Simulation summary

We ran r2SCAN+rVV10 on C6H5N5 (space group #9) and found that its formation energy is 0.09 eV per atom.